First-principles data

Task: estimate the GGA-PBEsol result for BaMgMoWO8 in I-4 (remark: doubtful).
Answer: hole mass (harmonic mean over directions) 1.879 m_e

Q: What does GGA-PBE give for ordered In0.5Ga0.5P in P3m1, no. 156 (ε_biax = +4.5% in the (0001) plane) (remark: doubtful: the gap is so narrow that the bands may be inverted)?
A: The hole mass (harmonic mean over directions) is 0.288 m_e.

Q: What does GGA-PBEsol give for HfSnO4 in I4_1/a, no. 88 (same cell size and shape as SnGeO4)?
A: The hole mass (harmonic mean over directions) is 1.641 m_e.

Task: estimate the GGA-PBEsol result for a sheet of Bi2Te3 (remark: doubtful: two programs disagree under PBEsol).
Answer: hole mass (harmonic mean over directions) 0.614 m_e

Task: estimate the GGA-PBEsol result for ordered Zn1.5Cd0.5SnO4 in Pm, no. 6 (uniaxially strained by -2.4% along [001]).
Answer: hole mass (harmonic mean over directions) 1.350 m_e, energy relative to the unstrained cell 2.756 meV/atom and uniaxial stress, positive in tension -3.037 GPa

Q: What does GGA-PBEsol give for ordered In0.5Al0.5N in P3m1, no. 156 (ε_biax = +0.5% in the (0001) plane)?
A: The hole mass (harmonic mean over directions) is 0.403 m_e, the energy relative to the unstrained cell is 0.680 meV/atom and the mean in-plane stress, positive in tension is 1.579 GPa.

Q: What does rSCAN give for SrCaTi2O6 in P4/mmm (remark: doubtful)?
A: The hole mass (harmonic mean over directions) is 1.151 m_e.

Task: estimate the GGA-PBEsol result for ordered Sn0.5Si0.5C in P3m1, no. 156.
Answer: hole mass (harmonic mean over directions) 0.468 m_e, shear modulus (Hill average) 116.4 GPa, Young's modulus (Hill average) 284.2 GPa, elastic constant C11 334.4 GPa and elastic constant C12 95.85 GPa

Task: estimate the GGA-PBE result for BAl3PSbAs2 in Amm2, no. 38.
Answer: hole mass (harmonic mean over directions) 0.210 m_e

Task: estimate the PW91 result for WMoO6 in P21 (-1.5% uniaxial strain along [010]).
Answer: hole mass (harmonic mean over directions) 1.712 m_e

Task: estimate the r²SCAN result for TaPb2LaO6 in Pmm2, no. 25 (remark: doubtful).
Answer: hole mass (harmonic mean over directions) 0.902 m_e

Q: What does r²SCAN+D3(BJ) give for a sheet of Ga5InTe6?
A: The hole mass (harmonic mean over directions) is 0.380 m_e.